Calculated properties

Al-site Ir in sapphire (Al2O3) (charge -3, spin 1/2, about C1 symmetry, nucleus: O with 4 Al at 1.79 to 2.08 Å, 2.84 Å from the atom with the most spin) was studied in r2SCAN on HSE06 geometries (remark: this charge is never the stable one), where its nuclear quadrupole coupling constant of ¹⁷O equals 2.77 MHz and its spin density integrated over the atom's Voronoi cell equals 0.009 electrons.
Zr-site Nb next to Zr-site Y in monoclinic ZrO2 (charge -1, spin 1/2, about C1 symmetry, nucleus: O with 3 Zr at 2.12 to 2.29 Å and 1 Nb at 2.20 Å, 2.2 Å from the atom with the most spin) was studied in HSE06 hybrid DFT (remark: the sign means little, as η is near 1), where its nuclear quadrupole coupling constant of ¹⁷O equals -1.12 MHz and its asymmetry of the EFG tensor equals 0.92.
Hf-site Re in m-HfO2 (charge +2, spin 1/2, about C1 symmetry, nucleus: O with 1 Re at 1.89 Å and 2 Hf at 2.20 to 2.26 Å, 1.89 Å from the atom with the most spin) was studied in r2SCAN on HSE06 geometries, where its nuclear quadrupole coupling constant of ¹⁷O equals -4.28 MHz and its spin density integrated over the atom's Voronoi cell equals 0.049 electrons.